Within PBEsol, BiNbO$_2$ (R$\bar{3}$m, no. 166) (at the lattice parameters of ScNbO$_2$) is found to have a N(E) within ~0.2 eV of E$_F$ of 0.307 states/eV per atom and a mean carrier speed at the Fermi energy of 3.496 10⁵ m/s. Within WC+SOC, hcp Ag (P6$_3$/mmc, no. 194) is found to have a N(E) within ~0.2 eV of E$_F$ of 0.288 states/eV per atom and a mean carrier speed at the Fermi energy of 12.99 10⁵ m/s.